Computed values

IrRhSrP2 (space group P3_221, trigonal) by DFT (r2SCAN) => cell volume per atom 18.5 Å³ per atom
ScAuS2 (space group R-3m, rhombohedral) by r2SCAN+rVV10 => mass density 5.68 g/cm^3, E_compound − E_competing phases 37 meV per atom, energy of cohesion 4.91 eV per atom
CsCu3O2 (space group P-3m1), (0001) surface by r2SCAN+U => surface energy per unit area 0.29 J m-2
Sr4CrV3O12 (space group Cmmm) by r2SCAN+U, with PBEsol+U's ε∞ => maximum zone-center phonon frequency with LO-TO splitting 775 cm^-1, refractive index for light polarised along the slowest principal axis 3.58